Computed values

hexagonal NbS (P-6m2) by RPBE + Boltzmann transport (remark: the same calculation in r2SCAN missed its lab check) -> electron-phonon resistivity at 295 K along [100] 25.2 μΩ·cm, ρ_c(295 K), phonon-limited 14.1 μΩ·cm, direction-averaged phonon-limited resistivity at 295 K 19.9 μΩ·cm
fcc Cs by PBEsol + Boltzmann transport with electron-phonon scattering -> phonon-limited electrical resistivity at 295 K 23.6 μΩ·cm, EMFP at 295 K (ρλ product / phonon-limited resistivity) 12.5 nm
D023 Al3Zr (I4/mmm), D023 structure by RPBE + Boltzmann transport (remark: the same calculation in r2SCAN missed its lab check) -> electron-phonon resistivity at 295 K along [100] 9.01 μΩ·cm, ρ_c(295 K), phonon-limited 18.4 μΩ·cm, direction-averaged phonon-limited resistivity at 295 K 10.8 μΩ·cm
orthorhombic CaSn (Cmcm), c < a < b setting by r²SCAN + Boltzmann transport with electron-phonon scattering (remark: this method missed its lab check) -> electron-phonon resistivity at 295 K along [100] 32.3 μΩ·cm, electrical resistivity due to phonon scattering at 295 K, current along b 64.3 μΩ·cm, ρ_c(295 K), phonon-limited 31.5 μΩ·cm, phonon-limited ρ (295 K, from direction-averaged σ) 38.3 μΩ·cm, EMFP at 295 K (ρλ product / phonon-limited resistivity) 8.19 nm
NiAs-type PtPb by r²SCAN + Boltzmann transport with electron-phonon scattering (remark: this method missed its lab check) -> electron-phonon resistivity at 295 K along [100] 13.6 μΩ·cm, ρ_c(295 K), phonon-limited 28.2 μΩ·cm, phonon-limited ρ (295 K, from direction-averaged σ) 16.4 μΩ·cm, EMFP at 295 K (ρλ product / phonon-limited resistivity) 6.12 nm
ε-CoSi by r²SCAN + Boltzmann transport (remark: this method missed its lab check) -> phonon-limited electrical resistivity at 295 K 72.1 μΩ·cm, phonon-limited electrical resistivity at 373 K 78.5 μΩ·cm, phonon-limited electrical resistivity at 673 K 102 μΩ·cm
rock-salt TiN by RPBE + Boltzmann transport with electron-phonon scattering (remark: the same calculation in r2SCAN missed its lab check) -> phonon-limited electrical resistivity at 295 K 18.0 μΩ·cm, EMFP at 295 K (ρλ product / phonon-limited resistivity) 3.40 nm
tetragonal YNi2Si2 (I4/mmm) by PBEsol + Boltzmann transport (remark: the same calculation in r2SCAN missed its lab check) -> electron-phonon resistivity at 295 K along [100] 20.6 μΩ·cm, ρ_c(295 K), phonon-limited 11.5 μΩ·cm, direction-averaged phonon-limited resistivity at 295 K 16.3 μΩ·cm
tetragonal RhHg2 (P4/mmm) by r²SCAN + Boltzmann transport with electron-phonon scattering (remark: this method missed its lab check) -> electron-phonon resistivity at 295 K along [100] 4.21 μΩ·cm, ρ_c(295 K), phonon-limited 7.30 μΩ·cm, phonon-limited ρ (295 K, from direction-averaged σ) 4.90 μΩ·cm, EMFP at 295 K (ρλ product / phonon-limited resistivity) 31.4 nm
L21 Cu2ScAl by r²SCAN + Boltzmann transport (remark: this method missed its lab check) -> phonon-limited electrical resistivity at 295 K 13.3 μΩ·cm, phonon-limited electrical resistivity at 373 K 17.1 μΩ·cm, phonon-limited electrical resistivity at 673 K 31.6 μΩ·cm
tetragonal Hf2Pd (I4/mmm) by RPBE + Boltzmann transport with electron-phonon scattering (remark: the same calculation in r2SCAN missed its lab check) -> electron-phonon resistivity at 295 K along [100] 17.8 μΩ·cm, ρ_c(295 K), phonon-limited 20.7 μΩ·cm, phonon-limited ρ (295 K, from direction-averaged σ) 18.7 μΩ·cm, EMFP at 295 K (ρλ product / phonon-limited resistivity) 6.64 nm
S-phase Al2CuMg by PBEsol + Boltzmann transport (remark: the same calculation in r2SCAN missed its lab check) -> electron-phonon resistivity at 295 K along [100] 5.19 μΩ·cm, electrical resistivity due to phonon scattering at 295 K, current along b 8.15 μΩ·cm, ρ_c(295 K), phonon-limited 4.67 μΩ·cm, direction-averaged phonon-limited resistivity at 295 K 5.66 μΩ·cm